Calculated properties

double perovskite MoMgBa2O6, Zn at the Mg position, sublattice concentration 1/4; r2SCAN; substitution energy: 3.07 eV